Calculated properties

Q: What does r²SCAN+rVV10 give for Cs3CdTe3 (P-1)?
A: The volume per atom is 43 Å³/atom.